Computed values

Task: estimate the r2SCAN+U result for rhombohedral CoCr2MnO6 in R3, no. 146.
Answer: quadrupole coupling size (Mn) 5.24 MHz and highest NQR line (Mn) 1.57 MHz